Computed values

compound, space group, system, functional, remark, common logarithm of the vacancy content per matrix atom that puts half of the P in P–vacancy complexes at 100 °C, common logarithm of the vacancy content per matrix atom that puts half of the P in P–vacancy complexes at 400 °C, common logarithm of the vacancy content per matrix atom that puts half of the P in P–vacancy complexes at 800 °C
zirconium nitride, "Fm-3m, #225", P bound to the Zr vacancy, r²SCAN+rVV10 on rescaled r²SCAN geometries, not checked against measurements, -37.7, -21.2, -13.5
cobalt, "Fm-3m, #225", "bound vacancy–phosphorus pair, ferromagnetic", r²SCAN on rescaled RPBE geometries, not checked against measurements; this functional tends to overestimate metals' moments, -62.0, -34.5, -21.8